DFT results

CaCr3(P2O7)2 (P2_1/c, monoclinic) was studied in r2SCAN+U, where its electron effective mass along the c axis equals 7.0 m_e.
Sc3MgO (Cm, monoclinic) was studied in DFT (r2SCAN), where its mean Bader basin volume V_Bader of Sc equals 20.4 Å³, its mean Bader basin volume V_Bader of Mg equals 13.2 Å³ and its mean Bader basin volume V_Bader of O equals 13.2 Å³.
PbYbBr4 (P2/m, monoclinic) was studied in r2SCAN with spin–orbit coupling, where its valence-band spin splitting Δ_v equals 0.00 meV, its valence-band linear Rashba/Dresselhaus spin-splitting coefficient equals 0.00 eV Å, its spin-splitting energy ΔE (CB) equals 0.00 meV and its conduction band spin splitting parameter α_c equals 0.00 eV Å.
Within DFT (r2SCAN), Y2Sc (R3m, rhombohedral) is found to have a width of the photon-energy range with hyperbolic dispersion of 0.00 eV and an average interband contribution to Im(ε) in the 800–2500 nm range of 31.